Simulation summary

## an O vacancy near the interface of amorphous Al2O3 on ZnO(11-20), 2.1 Å into the amorphous Al2O3 from interface 1, at a site bonded to 3 Al, Fermi level at the VBM of ZnO, against O2 molecules
HISS results
remark: one site in one model; not checked against measurements
defect formation energy in charge state 0: 6.84 eV

## Si(001)-2×1 topped by a layer of Ge and otherwise clean, reaction CH2* → CH* + H* (decomposition of an adsorbed fragment; the group's H moves to a surface Ge atom that is three or more bonds from its site) bridging neighbouring atoms of two dimers in one row (Ge and Ge), 2.36 nm² cell
r2SCAN+rVV10 results
remark: its k-points omit Γ, so the gap may be too wide; the surface rearranged as it relaxed
highest occupied level of the slab relative to the vacuum level before the reaction: -5.17 eV
slab LUMO energy relative to vacuum before the reaction step: -4.41 eV

## the aqueous cleavage of the Si-Ge bond of SiH-Ge at a corner of a ten-atom cage cut from silicon and capped with H, as on a (111) face, with Si elsewhere (a cluster model of SiGe) by F⁻, 3 further explicit waters, etchant at 1 mol/L, an alternative to the lowest path found, associative path
r2SCAN-D4/SMD//B3LYP-D4 results
remark: this method missed its lab check; rough, as a constrained structure stands in for a saddle; ωB97M-V's barriers for Ge and SiGe are far above those from measured etch rates
free energy of activation ΔG_act (25 °C, max. rise from reactants or any prior minimum): 88.6 kJ/mol

## amorphous In-Zn mixed oxide with a molar In-to-Zn ratio of 1:1, In atom (bonded to 5 O at 2.11 to 2.18 Å), defect-free, quenched sample 6
LAK on r2SCAN geometries results
remark: such values missed their lab check, which had only other elements; a learned potential made the glass
C_Q(¹¹⁵In): 131 MHz

## amorphous phase of In-Ga-Zn-O with 2:1:1 cation stoichiometry, O atom (bonded to 3 In and 1 Ga; 3.37 Å from the defect) at an O vacancy with one H 2.3 Å away (charge -1; as H on metal; the missing O was bonded to 1 In, 1 Ga and 1 Zn; the metals nearest to the vacant site are Ga at 1.6 Å, In at 1.8 Å, Zn at 2.6 Å, Zn at 2.9 Å and Ga at 3.4 Å)
DFT (r2SCAN) results
remark: not checked against measurements; a learned potential made the glass; metals trap two of the electrons, and in HSE06 such forms are almost never as stable as charge +1; without the cell's charged background, about 0.2 eV higher per unit of positive charge; with the core hole its sign may differ
initial-state oxygen 1s core-electron binding energy minus its mean value in the film without defects: -0.13 eV
O 1s binding energy shift in the initial-state approximation, relative to the same atom without the defect: -0.18 eV

## amorphous In-Zn oxide (In:Zn = 1:3), O atom (neighbours Zn at 1.94 Å (which has 4 O), Zn at 2.00 Å (3 O), Zn at 2.00 Å (4 O), Zn at 2.13 Å (4 O); 2.59 Å from the defect) at an O vacancy (charge 0; the missing O was bonded to 4 Zn; nearest metals Zn at 1.6 Å, Zn at 1.8 Å, Zn at 1.9 Å, Zn at 2.1 Å and Zn at 3.5 Å), 1 eV broadening, energy scale calibrated to ZnO's measured peak
r2SCAN with half a core hole results
remark: such values missed their lab check; a learned potential made the glass
O K-edge absorption onset at a cross section of 0.25 Mb: 531.27 eV
center of mass of the O K-edge XAS spectrum between 528 and 548 eV: 538.63 eV
O K-edge XAS peak position (1st of 4 peaks): 535.0 eV
O K-edge absorption peak energy (2nd of 4 peaks): 537.8 eV
position of the 3rd of 4 oxygen K-edge X-ray absorption peaks: 542.1 eV
X-ray absorption peak energy Ep (O K edge, 4th of 4 peaks): 546.8 eV

## copper at the Σ5 (001) twist grain boundary in face-centered cubic aluminum, one solute atom per 0.80 nm²
DFT (PBEsol) results
remark: only its sign in r2SCAN was checked against measurements
Rice-Wang strengthening energy per solute atom (positive = strengthening, negative = embrittling), solute left at its as-cleaved site: 0.32 eV

## InAl3As4 in P-43m, Ta on Al's site, an ordered alloy
r2SCAN with HSE06 band edges results
remark: such peaks were too low in GaN
peak emission energy Eem for electron capture at charge +1 (if radiative): 0.99 eV

## gaseous MoCp(allyl), name: (allyl)(cyclopentadienyl)molybdenum
G0W0@ωB97X-D3(BJ)//ωB97X-D3(BJ) results
remark: not checked against measurements; a ground state's spin is unsure
negative of the energy of occupied level 1 relative to vacuum, counted from the highest, degenerate levels grouped: 6.5 eV
negative of the energy of occupied level 2 relative to vacuum, counted from the highest, degenerate levels grouped: 7.2 eV
negative of the energy of occupied level 3 relative to vacuum, counted from the highest, degenerate levels grouped: 7.4 eV
negative of the energy of occupied level 4 relative to vacuum, counted from the highest, degenerate levels grouped: 8.2 eV
negative of the energy of occupied level 5 relative to vacuum, counted from the highest, degenerate levels grouped: 8.6 eV
negative of the energy of occupied level 6 relative to vacuum, counted from the highest, degenerate levels grouped: 9.4 eV

## the gas-phase protolysis WOF4 + (CH3)2NNH2 → WO(CH3N(CH3)NH)F3 + HF
r2SCAN-D4//ωB97X-D3(BJ) results
remark: the same calculation in ωB97M-V missed its lab check on activation energies; the saddle lies below the separated products
ΔH‡(298 K) relative to separated reactants on the singlet surface: -25.1 kJ/mol

## the reaction Ni(acac)2* → Ni(CH3C(O)CC(CH3)O)(acac)* + H* on Al/Ni-terminated NiAl(110) precovered with 3.0 C2H5 per nm², 1.64 nm² cell, acac: acetylacetonate
optB88-vdW//rev-vdW-DF2 results
remark: the same calculation in rev-vdW-DF2 missed its lab check on clean surfaces' barriers; any barrier to entering the layer is left out
TS energy vs. gas-phase reactant: -0.24 eV

## amorphous phase of In-Ga-Zn-O with 3:1:1 cation stoichiometry, In atom (with a share of the trapped electrons; neighbours O at 2.09, 2.12 and 2.22 Å; nearest metal Ga at 2.74 Å; 1.74 Å from the defect) at an O vacancy with one H 3.6 Å away (charge -1; as H on metal; the missing O was bonded to 3 In; the metals nearest to the vacant site are Ga at 1.7 Å, In at 1.7 Å, In at 2.3 Å, In at 3.1 Å and In at 3.1 Å)
LAK on r2SCAN geometries results
remark: such values missed their lab check, which had only other elements; a learned potential made the glass; it may ionize in a larger cell; metals trap two of the electrons, and in HSE06 such forms are almost never as stable as charge +1; the sign means little, as η is near 1
C_Q(¹¹⁵In): 299 MHz
EFG tensor asymmetry: 1

## amorphous Ga-Zn mixed oxide with a molar Ga-to-Zn ratio of 1:5, Zn atom (bonded to 3 O; 3.92 Å from the defect) at an O vacancy (charge 0; the missing O was bonded to 1 Ga and 3 Zn; nearest metals Zn at 1.6 Å, Ga at 1.6 Å, Zn at 2.4 Å, Zn at 2.4 Å and Ga at 3.2 Å)
DFT (r2SCAN) results
remark: such values missed their lab check; a learned potential made the glass
C_Q(⁶⁷Zn): 57.9 MHz
EFG tensor asymmetry: 0.15

## adsorbate-free Mo (110) facet, Si atom (bonded to O and 3 C) of intact adsorbed SiMe3(OH), coverage 0.89 per nm²
r2SCAN on r2SCAN+rVV10 geometries results
remark: the hole is probably overscreened in this small cell
q_Bader(Si) with the core hole (hole charge included): 2.17 e
core-hole-induced increase in the adsorbate's Bader electron count (overestimates CT): 0.37

## 1T-HfS₂, lithium at the hafnium position
r2SCAN+rVV10 with HSE06 band edges results
remark: a further charge may be stable
lowest charge state that is stable: -3 e

## amorphous In-Ga mixed oxide with a molar In-to-Ga ratio of 1:5, O atom (bonded to 1 In and 2 Ga at 1.91 to 2.14 Å), defect-free, quenched sample 8
LAK on r2SCAN geometries results
remark: such values missed their lab check; a learned potential made the glass
oxygen-17 quadrupolar coupling C_Q: 5.55 MHz

## gas-phase dissociative electron attachment e⁻ + S(OEt)2 → S(OEt) + OEt⁻
PBE0-D3(BJ)//ωB97X-D3(BJ) results
remark: not checked against measurements
thermochemical threshold at 0 K: 1.07 eV

## monoclinic HfO₂ in P2₁/c, fluorine–silicon complex (F_O–Si_Hf), charge 0, spin 1/2, on the O site with 3 Hf at a mean 2.08 Å, about C1 symmetry, nucleus: O with 1 Si at 1.68 Å and 2 Hf at 2.10 to 2.18 Å, 1.68 Å from the atom with the most spin
hybrid DFT (HSE06) results
¹⁷O A-tensor eigenvalue of smallest magnitude: -38.7 MHz
oxygen-17 hyperfine interaction tensor eigenvalue with the middle absolute value: -39.3 MHz
¹⁷O HFC principal value Aii (greatest in magnitude): -62.9 MHz
A_iso^core(¹⁷O): 5.51 MHz

## rupture of the Ga-N linkage in the Ga(NH₂)₂(NH₃)-NHGa(NH₂)₂(NH₃) cluster (a model of GaN) by H₂O₂ with its O-O bond intact, in water, 3 further explicit waters, etchant at 1 mol/L, a path on which the metal first binds the new group
ωB97M-V/SMD//B3LYP-D4 results
remark: this method missed its lab check; the metal has fewer neighbors than in many solids, so may react far more easily than its film; the metal may hold too few waters; ωB97M-V's barriers on metals are below measured ones; forms with a further bridge, which can be much lower, were left out
gas-phase ΔEel part of the activation Gibbs energy at 25 °C: 33.2 kJ/mol
contribution of implicit solvation to the free energy of activation at 25 °C: 16.5 kJ/mol
ΔZPE‡ at 25 °C: -6.0 kJ/mol
ΔH_therm contribution to ΔG‡(25 °C): -1.7 kJ/mol
-TΔS term in the Gibbs free energy barrier at 25 °C: 3.0 kJ/mol

## p(2×2)-O/Ir(111) (0.25 ML, fcc hollow), F atom (bonded to Ta; F-Ta 1.88 Å) of intact adsorbed TaF5, coverage 0.98 per nm²
r2SCAN on r2SCAN+rVV10 geometries results
remark: a bond of the surface opens
initial-state Bader charge of F (no core hole): -0.64 e
q_Bader(F) with the core hole (hole charge included): 0.04 e
core-hole-induced increase in the adsorbate's Bader electron count (overestimates CT): 0.53

## gaseous BMe2(Me-amd), name: (N,N'-dimethylacetamidinato)dimethylborane
ωB97M-V//ωB97X-D3(BJ) results
weight of N-centered 2p orbitals in the vertical-ionization hole orbital: 84 %
weight of H-centered 1s orbitals in the vertical-ionization hole orbital: 11 %
hole-orbital RMS radius (vertical ionisation): 1.8 Å

## unmodified RuAl (110) surface, ordered monolayer of C6H6O (R-OH → RO* + ½ H2, R = phenyl)
BEEF-vdW on rev-vdW-DF2 geometries results
remark: not checked against measurements; r2SCAN+rVV10's magnetism here may be an artefact; a small difference, which magnifies errors; at one density or more, a ring has leant over, and binds through its carbons
reaction energy ΔEr per molecule inserted into the monolayer (from 3.19 to 3.99 molecules/nm², negative if downhill): -0.1 eV

## bixbyite In2O3 in Ia-3, N on O's site next to Ti on In's site, charge +3, spin 1/2, on the In site with 6 O at a mean 2.19 Å, about C1 symmetry, nucleus: In with 5 O at 2.11 to 2.18 Å, 2.63 Å from the atom with the most spin
PBEsol on HSE06 geometries results
remark: the isotropic part lacks core polarization
¹¹⁵In isotropic hyperfine constant: -18.7 MHz
axial hyperfine parameter b for indium-115 (with A∥ = a + 2b): 7.16 MHz

## SiH₂I₂ adsorbed on Si-terminated MnP-structured RhSi(011) (b < a < c) precovered with 8.2 I nm⁻², 1.58 nm² cell
optB88-vdW//rev-vdW-DF2 results
remark: the same calculation in rev-vdW-DF2 missed its lab check on clean surfaces
adsorbate binding energy (negative = attractive): -0.67 eV